reaction Me-amd* + O* → CH3NC(CH2)NCH3* + OH* on Ru(10-11), Me-amd: N,N'-dimethylacetamidinate by optB88-vdW//rev-vdW-DF2 (remark: not checked against measurements) -> surface reaction energy ΔE, each adsorbate in its own cell 0.49 eV
wurtzite Al0.67Sc0.33N with 8.33% Zn and 8.33% Hf on the cation sublattice, stress-free, one quasi-random Al24Sc16Hf4Zn4N48 cell by PBEsol -> static k value perpendicular to the c-axis at fixed strain 10.72, clamped static relative permittivity along the c axis 18.02
zinc-blende AlAs (space group F-43m), Ca on Al's site by HSE06 (remark: not checked against measurements) -> E(+1/0) - E_VBM 0.20 eV, E_CBM - E(+1/0) 1.89 eV, E(0/−1) - E_VBM 0.44 eV, E_CBM - E(0/−1) 1.65 eV
a free-standing (111) film of 5 cation layers cut from polar orthorhombic (Pca21) HfO2, polar axis c, in-plane lattice relaxed, with areas as cut, with 1 × (OH⁻ added on the positive face and H⁺ added on the negative face) per 45 Å² cell by r2SCAN+rVV10 (remark: not checked against measurements) -> E_surf (mean of both faces, relative to the crystal and free H2O at 0 K) 1.21 J/m^2, formation energy relative to monoclinic P21/c bulk and gas-phase H2O at 0 K 383.8 meV per cation, bulk energy difference ΔE, parent phase minus monoclinic (P21/c) phase 44.8 meV per cation, H2O uptake energy of the bare film, normalised to the number of charge pairs placed on its faces (negative if favourable) -2.905 eV
pristine TiN(100), reaction [C4H10N]* + Ru(tmm)(CO)3 → [C4H10N]Ru(tmm)(CO)2* + CO (Ru(tmm)(CO)3 = tricarbonyl(trimethylenemethane)ruthenium) at a full inhibitor layer of butylamine (bound by BuNH2 → C4H10N* + ½ H2; 5.6 per nm²), less one molecule per cell,, 1.78 nm² cell, gas at 10 Pa by transition-state theory on rev-vdW-DF2//r2SCAN+rVV10 (remark: not checked against measurements; a higher saddle may lie on the way; a spectator ligand has slipped on or left its metal; an unconfirmed saddle; its electronic state is in doubt; the separated products may be too high; with estimated vibrations) -> log10 of the net rate per site in s⁻¹ at 150 °C, for this reaction in the absence of competing ones -26.1, log10 of the net rate per site in s⁻¹ at 250 °C, for this reaction in the absence of competing ones -21.6, log10 of the net rate per site in s⁻¹ at 350 °C, for this reaction in the absence of competing ones -18.6
Al(EtCp)Cl2 adsorbed on Al/Ir-terminated IrAl(110) by rev-vdW-DF2 -> change in zero-point energy upon adsorption -0.02 eV, q_Bader(ads) -0.28 e, change in work function due to adsorption of one adsorbate per 1.79 nm² -0.20 eV, harmonic ν_max of the adsorbate 3063 1/cm
a-InGaZnO4 model prepared by cooling at 270 K/ps, O atom (bonded to 1 In, 1 Ga and 2 Zn; 3.10 Å from the defect) at interstitial H (charge +1; as a hydroxyl; nearest metals Ga at 2.3 Å, Ga at 2.5 Å, In at 3.2 Å, Ga at 3.4 Å and In at 3.5 Å) by LAK on r2SCAN geometries (remark: such values missed their lab check; a learned potential made the glass; includes a lasting rearrangement of the glass; the sign means little, as η is near 1) -> NQCC C_Q for ¹⁷O -2.51 MHz
the reaction CH3C(CH3)OH* → CH3C(CH3)O* + H* on Ni(111) by harmonic transition-state theory on rev-vdW-DF2 (remark: this method missed its lab check on barriers) -> log10 k_fwd (s⁻¹) at 200 °C 8.1, log10 k_fwd (s⁻¹) at 300 °C 9.0, log10 k_fwd (s⁻¹) at 400 °C 9.7, lg(k_rev/s⁻¹) at 300 °C, site-normalised, unit coverages 3.2
HfO2 in the monoclinic P21/c phase with cation-site fractions of 6.25% La and 6.25% Gd and a compensating O-site vacancy fraction of 3.12%, stress-free, one quasi-random Hf28La2Gd2O62 cell by LDA -> ⟨ε^S⟩, static relative permittivity 18.5, lowest principal clamped static permittivity ε^S 15.8, second-largest principal static permittivity at constant strain 19.4, highest principal component of the static clamped-strain permittivity 20.4
β-phase ZrF4(100), reaction Zr* + 4 F* + Hhfac(g) → Zr vacancy + ZrF3(hfac)(g) + HF(g) at a top Zr atom (originally bonded to 6 F), 1.54 nm² cell by HSE06-D3(BJ)//r2SCAN+rVV10 (remark: r2SCAN+rVV10 missed its lab check on which materials etch) -> overall energy of reaction per atom etched 3.03 eV
Ce-substituted Hf0.25Zr0.75O2 (monoclinic, P21/c) with a Ce cation fraction of 6.25%, stress-free, one quasi-random Zr23Hf7Ce2O64 cell by PBEsol -> ⟨ε^S⟩, static relative permittivity 20.9, lowest principal clamped static permittivity ε^S 17.4, second-largest principal static permittivity at constant strain 21.6, highest principal component of the static clamped-strain permittivity 23.7
interstitial F at the Σ5 (310)[001] symmetric tilt grain boundary in CsCl-type RhAl, one solute atom per 0.84 nm² by r2SCAN (remark: not checked against measurements) -> E_seg at the most stable site, relative to a bulk RhAl interstitial site (negative = bound) -3.21 eV
Co (space group P63/mmc, no. 194), migration of the H interstitial, ferromagnetic by PBEsol on rescaled RPBE geometries (remark: the same calculation in RPBE missed its lab check on activation energies) -> migration energy for three-dimensional diffusion excluding zero-point energy 0.62 eV, ZPE-corrected 3D migration barrier (ZPE from RPBE) 0.65 eV
gas-phase elimination of atomic oxygen from ClOF⁺ yielding ClF⁺ by ωB97M-V//ωB97X-D3(BJ) (remark: not checked against measurements) -> energy of dissociation at 0 K 3.53 eV
a-SiO2 with a surface OH coverage of 4.1 per nm², (cyclopentadienyl)tris(dimethylamido)hafnium adsorbed on a full inhibitor layer of pivalic acid (bound by tBuCOOH + OH* → C5H9O2* + H2O; 2.8 per nm²), 1.45 nm² cell, gas at 10 Pa by transition-state theory on ωB97M-V//r2SCAN+rVV10 (remark: not checked against measurements; one patch of a glass that a learned potential made; the slab has a lower form; with estimated vibrations) -> lg θeq for molecular adsorption at 250 °C, with no reactions considered -5.8
HfO2 (polar orthorhombic Pca2₁) doped with Ga on 18.8% of the cation sublattice and charge-balanced by vacancies on 4.69% of O sites, stress-free, one quasi-random Hf26Ga6O61 cell, uniform polarization reversal with oxygen crossing the cation planes, through Pbcm by PBEsol (remark: the same calculation in r2SCAN+rVV10 missed its lab check; real films switch at far lower fields) -> theoretical intrinsic coercivity from the steepest slope of the polarization-reversal path, forward 15.5 MV/cm, intrinsic coercive field for backward switching, from the steepest slope of the energy path 19.5 MV/cm
gaseous SnH2(py), name: dihydrido(pyridine)tin by r2SCAN-D4//ωB97X-D3(BJ) (remark: not checked against measurements) -> vertical ionisation energy (VIE) 7.27 eV, first adiabatic ionization energy 6.75 eV, vertical electron affinity (VEA) 0.36 eV, EA_ad 0.75 eV, VDE of the anion 0.95 eV
a regular Si-O bond near the interface of Al2O3 on Si(001), 0.0 Å into the Si from interface 1, the upper (001) face of Si against Al2O3, total charge 0, reaction: Si-O + H2O → Si-OH + H-O by HISS (remark: one path at one site in one model; the bonds that change differ from those named; not checked against measurements) -> energy of the initial state with respect to the neutral site plus free H2O -0.13 eV, ETS relative to neutral site + H2O(g) 2.15 eV, ΔEFS vs. neutral site + H2O(g) 1.13 eV
a free-standing (100) film of 4 cation layers cut from polar orthorhombic (Pca21) Hf0.5Zr0.5O2, polar axis c, Hf and Zr in alternate planes, with 2 H2O taken up on each face per 26 Å² cell by r2SCAN+rVV10 (remark: the same calculation in HSE06 missed its lab check; sensitive to the arrangement of H; the k-mesh can miss a band edge) -> ionization energy from the bulk VBM at the positive polar surface 6.07 eV, ionisation energy I from bulk Ev at the surface with negative bound charge 6.38 eV
non-crystalline Ga-Zn oxide of metal composition Ga:Zn = 2:1, O atom (bonded to 2 Ga and 1 Zn; 2.90 Å from the defect) at an O vacancy holding one H (charge -1; as H on metal; the missing O was bonded to 3 Ga; nearest metals Ga at 1.8 Å, Ga at 2.4 Å, Ga at 2.5 Å, Ga at 2.6 Å and Zn at 3.0 Å) by HSE06 on r2SCAN geometries (remark: such values missed their lab check; a learned potential made the glass; metals trap two of the electrons, and in HSE06 such forms are almost never as stable as charge +1) -> NQCC C_Q for ¹⁷O -5.33 MHz
pristine RuAl(110), surface Al atom (bonded to 6 Ru and 3 Al, and to 2 C and W of the adsorbate; 0.1 Å below the adsorbate-free surface's top heavy atom) beside intact adsorbed W(CO)6, coverage 1.00 per nm² by r2SCAN ΔSCF on r2SCAN+rVV10 geometries (remark: its lab check passed, but had no case like this; its calibration, in a metal, may not carry over; at best metastable, as a reacted form is lower) -> Fermi-referenced Al 2p3/2 XPS binding energy calibrated to a single measured peak 72.44 eV
gaseous CrF4, name: chromium tetrafluoride by ωB97X-D3(BJ) -> Cr Hirshfeld charge 0.90 e, Hirshfeld charge per F atom -0.22 e, Hirshfeld atomic spin population of chromium 1.77, Hirshfeld spin population on each F atom 0.06
otherwise H-saturated Si(001)(2×1) containing rebonded SB steps, reaction GeH3CH3(g) → GeH2CH3* + H* (dissociative adsorption) at two neighbouring rebonded atoms at a step's foot (bare Si and bare Si), 4.73 nm² cell by HSE06-D3(BJ)//r2SCAN+rVV10 (remark: r2SCAN+rVV10 missed its lab check on barriers) -> energy barrier measured from the adsorbed state 0.15 eV, transition-state energy relative to the separated reactants -0.39 eV, ΔE‡_rev 2.43 eV, max(Ej − Ei) over all states i and later states j of the reaction path 0.15 eV
ZrO2 (polar orthorhombic Pca2₁) doped with Sr on 6.25% of the cation sublattice and charge-balanced by vacancies on 3.12% of O sites, stress-free, one quasi-random Zr30Sr2O62 cell, lowest unconstrained path found for polarization reversal in 32 formula units by LDA (remark: not checked against measurements) -> ferroelectric switching energy barrier 22.9 meV per formula unit